- a-InGaZnO4, O atom (bonded to 2 In and 1 Ga; 3.31 Å from the defect) at an O vacancy (charge 0; the missing O was bonded to 1 In and 2 Ga; nearest metals Ga at 1.9 Å, In at 2.2 Å, Ga at 3.0 Å, In at 3.0 Å and Zn at 3.5 Å): HSE06 on r2SCAN geometries (remark: such values missed their lab check; a learned potential made the glass; includes a lasting rearrangement of the glass) ¹⁷O quadrupolar coupling constant C_Q 5.22 MHz
- BH3 adsorbed on bare monoclinic ZrO2(-111), coverage 0.75 per nm², intact: rev-vdW-DF2//r2SCAN+rVV10 (remark: not checked against measurements; counts from the monomer, though the vapour can be largely dimers) adsorption energy, negative when adsorption is favourable -2.21 eV
- interstitial N impurity at the asymmetric Σ75 grain boundary (3 -4 0)/(2 -11 10) of bcc Mo, misorientation angle 52.2°, site ranked 1 of 147 from the most stable by a learned potential, 0.67 solute atoms per nm²: r2SCAN minimum N–Mo separation 2.09 angstrom, Bader charge of the N solute -1.55 e, volume of the Voronoi polyhedron around the N solute 9.9 Å3
- oxygen vacancy near the a-HfO2/a-InGaZnO4 interface, 1.8 Å into the amorphous HfO2 from interface 1, at a site bonded to 3 Hf: HSE06 (remark: one site in one model; one charge is only metastable; a charge may be bound only by the small cell; a lower structure may be missing; this method missed its lab check) (+2/0) charge transition level above the a-InGaZnO4 VBM 4.01 eV, thermodynamic transition level (+2/0), energy below the conduction band minimum of amorphous InGaZnO4 -1.39 eV, (+2/0) charge transition level above the a-HfO2 VBM 3.70 eV, thermodynamic transition level (+2/0), energy below the conduction band minimum of amorphous HfO2 1.85 eV
- Mo–Re pair (neutral atoms, isolated), lowest electronic state found, head-on collision, by centre-of-mass energy: scalar-relativistic CCSD(T) (remark: not checked against measurements) turning-point distance for a collision energy of 300 eV 0.941 angstrom, turning-point distance for a collision energy of 1000 eV 0.714 angstrom, turning-point distance for a collision energy of 3000 eV 0.525 angstrom
- layered hexagonal (held flat) AlN with Sc on 50% of the cation sites, stress-free, one quasi-random Al24Sc24N48 cell: r2SCAN+rVV10 unit-cell volume per cation site 23.01 Å3, c/a lattice parameter ratio 1.242
- pristine Ru(0001), reaction [C5H6O2]H* + Ta(NMe2)5 → [C5H6O2]Ta(NMe2)4* + HNMe2 (Ta(NMe2)5 = pentakis(dimethylamido)tantalum) at a full inhibitor layer of acetylacetone (enol) (bound by Hacac → C5H7O2* + ½ H2; 2.5 per nm²), less one molecule per cell,, 1.57 nm² cell, gas at 10 Pa: transition-state theory on r2SCAN+rVV10 (remark: not checked against measurements; with estimated vibrations) base-10 logarithm of the per-site net rate in s⁻¹ at 150 °C, assuming no competing reactions 1.7, base-10 logarithm of the per-site net rate in s⁻¹ at 250 °C, assuming no competing reactions 0.1, base-10 logarithm of the per-site net rate in s⁻¹ at 350 °C, assuming no competing reactions -1.0
- amorphous Ga-Zn oxide (Ga:Zn = 1:5), metal atom (of those within 4 Å) whose 1s level changes most at an O vacancy (charge +2): r2SCAN ΔSCF (remark: not checked against measurements; a learned potential made the glass; some sites include a lasting rearrangement of the glass) 1σ spread of the Zn 2p core-level binding-energy shift over 7 sites where that atom is Zn 0.49 eV
- Re3N (space group #187), r2SCAN structure: PBEsol a-axis ρ₀λ figure of merit in the constant-mean-free-path approximation 10.4 ×10⁻¹⁶ Ω m², product of bulk resistivity and electron mean free path for current along c, with constant mean free path 6.16 ×10⁻¹⁶ Ω m², resistivity times electron mean free path (same λ for all states, from the directional mean of the conductivity) 8.44 ×10⁻¹⁶ Ω m²
- TaN (space group Fm-3m), randomly placed O atoms on N sites, 2.9 per 100 lattice sites, or 6% of the N sites: PBEsol (remark: the perfect host distorts too) typical spacing from one oxygen atom to the closest other oxygen atom 4.31 angstrom, typical nearest-neighbor distance from O to N 2.67 angstrom, typical nearest-neighbor distance from O to Ta 2.09 angstrom, typical spacing from one nitrogen atom to the closest other nitrogen atom 2.85 angstrom, typical nearest-neighbor distance from N to Ta 2.16 angstrom, typical spacing from one tantalum atom to the closest other tantalum atom 2.87 angstrom
- beta-Si3N4, N_Si, in its lowest form at each charge: HSE06 (remark: the supercell may bias an open shell's anisotropy; not checked against measurements) P_min (q = 0), lowest principal value of the elastic dipole tensor P_ij (P > 0 for expansion) -17.1 eV, intermediate eigenvalue of the elastic dipole tensor in charge state 0 (positive for lattice expansion) -12.7 eV, P_1 in the 0 charge state (elastic dipole principal values ordered P_1 ≥ P_2 ≥ P_3, positive for dilatation of the crystal) 2.6 eV
- bixbyite In2O3, Al_In, charge +1, spin 1/2, on the In site with 6 O at a mean 2.19 Å, about C2 symmetry, nucleus: In with 6 O at 2.12 to 2.34 Å, 2.34 Å from the atom with the most spin, mean of 2 alike: HSE06 (remark: the isotropic part lacks core polarization) isotropic hyperfine coupling constant a_iso for ¹¹⁵In -35.8 MHz, ¹¹⁵In dipolar hyperfine coupling T (A∥ = A_iso + 2T) -1.49 MHz
- amorphous In-Ga-Zn oxide (In:Ga:Zn = 5:1:6), O atom (bonded to 2 In and 2 Zn at 2.02 to 2.20 Å), defect-free, quenched sample 4: LAK on r2SCAN geometries (remark: such values missed their lab check; a learned potential made the glass) ¹⁷O quadrupolar coupling constant C_Q -3.24 MHz
- amorphous SiO2 with 4.1 OH per nm², reaction O-H* + MoF6 → O-MoF5* + HF at a full inhibitor layer of acetic acid (bound by AcOH + OH* → C2H3O2* + H2O; 3.4 per nm²), less one molecule per cell,, 1.45 nm² cell, gas at 10 Pa: transition-state theory on rev-vdW-DF2//r2SCAN+rVV10 (remark: not checked against measurements; one patch of a glass that a learned potential made; the slab has a lower form; with estimated vibrations) base-10 logarithm of the per-site net rate in s⁻¹ at 250 °C, assuming no competing reactions -6.0, base-10 logarithm of the per-site net rate in s⁻¹ at 400 °C, assuming no competing reactions -4.6, base-10 logarithm of the per-site net rate in s⁻¹ at 550 °C, assuming no competing reactions -3.7
- Pca2_1 Hf0.5Zr0.5O2:(Gd,Ga) with 3.12% Gd and 3.12% Ga on the cation sublattice and 1.56% charge-compensating V_O on the O sublattice, stress-free, one quasi-random Hf15Zr15GdGaO63 cell, uniform polarization reversal through the tetragonal structure: r2SCAN+rVV10 average displacement of the anions with respect to the cations 0.514 angstrom, mean effective charge of an anion over its switching displacement -1.97 e
- La_Hf in a stack of (010)-oriented m-HfO2 between (001)-oriented TiN electrodes, 10.6 Å from the electrode's outer plane at interface 1, in the monoclinic HfO2, at a site bonded to 7 O, 9.4×10¹³ per cm²: LAK (remark: one site in one model) charge state adopted at the electrode's Fermi energy -1 e, ΔN_Bader of the electrode due to the defect (positive for electrons gained) -0.45, net atomic charge of La from Bader analysis 2.16 e